Computed values

According to r²SCAN, the Σ9(221)[11̄0] STGB in CsCl-type NiAl with Mn substituted for Al (solute coverage 1.35 atoms/nm²) (remark: not checked against measurements; a lower structure may exist) has a segregation energy from the same sort of site in bulk NiAl (negative if bound) at the most stable site of -0.16 eV.